Calculated properties

Formula & Case & Functional & Remark & Drop in κ_lat at T = 300 K [%] & Increase in thermal resistivity at 300 K [m K/kW] \\
\hline
4H-SiC & B_C, 4H, C(k) site, q = -1, defect concentration 1×10²⁰ cm⁻³, free-carrier scattering neglected, directionally averaged & HSE06 (partly with r2SCAN force constants) + T-matrix and Boltzmann transport & the same calculation in r2SCAN missed its lab check on dopants that give free carriers; the defect's scattering is probably a little low; the change in the bonds probably reaches beyond the atoms calculated & 8.2 & 0.19 \\